Simulation summary

| crystal | functional | magnitude of the spin polarisation P at the Fermi energy [%] |
|---|---|---|
| hexagonal Laves phase YRu₂ | r2SCAN meta-GGA | 11 |